* Al8SbAs7 [F-43m], Na on Al's site, an ordered alloy, on the 16e site with 4 As neighbours at a mean 2.48 Å: DFT (r2SCAN) distance from the Na atom to its nearest neighbour, As (charge -1) 2.69 Å, displacement of the Na atom from the lattice site (charge -1) 0.13 Å
* H loss from adsorbed Ni(CH2CHCH2)2 to give Ni(CH2CHCH2)(CH2CHCH)* and H* on Ni/Si-terminated NiSi(111) with 7.8 atoms/nm² of predeposited Ni, supercell area of 1.16 nm²: harmonic transition-state theory on optB88-vdW//rev-vdW-DF2 (remark: the same calculation in rev-vdW-DF2 missed its lab check on clean surfaces' barriers; the barrier may be far too high, as the path may not begin at the reactant's lowest pose; a lower path, on which other bonds change too, may exist; may be too fast, as any rise to the separated fragments isn't counted) log10 of the reaction probability per collision from the gas (300 °C) 0.0
* α-Al2O3 [R-3c], Si on Al's site next to interstitial H, net spin 0 μB at charge 0 and 1 μB at charge -1: HISS (remark: from an extrapolated curve; such barriers missed their lab check, and real ones can be far lower) classical capture barrier from the configuration-coordinate curves (electron capture at charge 0) 0.01 eV
* H_i defect in amorphous In-Ga-Zn oxide, cation ratio In:Ga:Zn = 2:2:1, averaged over sites: r2SCAN + transition-state theory (remark: a learned potential made the glass; not checked against measurements; leaves out hops that are too fast for the theory, which lowers the mean) log10 of the lowest-barrier hop's rate per second (charge +1, the proton moves to another O, at 250 °C) 7.2, log10 of the lowest-barrier hop's rate per second (charge +1, the proton moves to another O, at 400 °C) 8.5
* fluorine diffusion from below toward the Ti(0001) surface, from the preferred subsurface site in the top 2.15 Å to the preferred adsorption site, at 1.9 F atoms per nm²: r2SCAN+rVV10 on rescaled rev-vdW-DF2 geometries (remark: not checked against measurements; magnetic, but relaxed without spin) overall barrier (without zero-point energy) 0.24 eV
* SiO2(101) (α-cristobalite, single SiOH: 4.9 nm⁻²), Al atom (bonded to 2 C and Cl, and to O of the surface) of intact adsorbed AlEt2Cl, 0.61 nm⁻² coverage: HSE06 ΔSCF on r2SCAN+rVV10 geometries (remark: its lab check passed, but had no case like this; its calibration, in a metal, may not carry over) core-level Al 2p3/2 binding energy (from the vacuum level of the adsorbate-free surface, calibrated to one measured line) 78.94 eV
* amorphous oxide with a metal composition of In:Ga:Zn = 1:3:6, O atom (neighbours Zn at 1.87 Å (which has 4 O), Zn at 1.91 Å (4 O), Zn at 1.92 Å (4 O)), pristine structure from quench run 7, 1 eV line broadening, absolute energy scale set by the measured peak of ZnO: LAK with a full core hole on r2SCAN geometries (remark: not checked against measurements; a learned potential made the glass) peak cross-section of the O K-edge absorption (1st of 6 peaks) 0.79 Mb, peak cross-section of the O K-edge absorption (2nd of 6 peaks) 0.82 Mb, peak cross-section of the O K-edge absorption (3rd of 6 peaks) 0.89 Mb, peak cross-section of the O K-edge absorption (4th of 6 peaks) 0.49 Mb, peak cross-section of the O K-edge absorption (5th of 6 peaks) 0.42 Mb, peak cross-section of the O K-edge absorption (6th of 6 peaks) 0.43 Mb
* RuAl [Pm-3m], randomly placed Sb atoms on Al sites, 25.0 per 100 lattice sites, or 50% of the Al sites: r2SCAN on PBEsol geometries density of states at the Fermi level 0.16 states/(eV atom)